{"compound": "LuTiB4", "space_group": "Immm", "method": "rev-vdW-DF2", "remark": "doubtful: it includes the strain energy of another functional's geometry", "ΔH_mix relative to LuB2 (P6/mmm) and TiB2 (P6/mmm) [meV atom⁻¹]": 60.80}